DFT results

At the PBE, from the Fermi surface level, scandium ruthenium antimonide (Sc6RuSb2) (space group P-62m) shows an average unscreened plasma frequency of 2.11 eV.

At the r2SCAN, from the Fermi surface level, CsY3Zn4Se2 (space group R-3m) shows an average unscreened plasma frequency of 2.23 eV.

According to r2SCAN+rVV10, from the Fermi surface, LaZnSb2 (space group P4/nmm) has an average unscreened plasma frequency of 4.54 eV.

According to r2SCAN+D4, from the Fermi surface, RhPo3 (space group Pnma) has an average unscreened plasma frequency of 2.84 eV.

According to r2SCAN+rVV10, from the Fermi surface, Li5Ir2PdPt2 (space group P-6m2) has an average unscreened plasma frequency of 6.67 eV.

At the r2SCAN+rVV10, from the Fermi surface level, Y8C6I9 (space group C2/m) shows an average unscreened plasma frequency of 1.04 eV.

According to r2SCAN, from the Fermi surface, the Li-Au-Ga compound LiAu2Ga (space group Fm-3m) has an average unscreened plasma frequency of 8.42 eV.

According to r2SCAN, from the Fermi surface, lutetium technetium phosphide (LuTc4P2) (space group Cmmm) has an average unscreened plasma frequency of 3.33 eV.

At the r2SCAN, from the Fermi surface level, the Sc-Nb-Sn compound ScNbSn (space group P6_3/mmc) shows an average unscreened plasma frequency of 1.69 eV.

According to r2SCAN+rVV10, from the Fermi surface, the Li-Pd-Pt compound Li6PdPt2 (space group P6/mmm) has an average unscreened plasma frequency of 5.90 eV.

According to r2SCAN+rVV10, from the Fermi surface, La2C2Cl (space group C2/c) has an average unscreened plasma frequency of 2.87 eV.

At the r2SCAN+rVV10, from the Fermi surface level, Ba3SnN (space group P63/mmc) shows an average unscreened plasma frequency of 2.17 eV.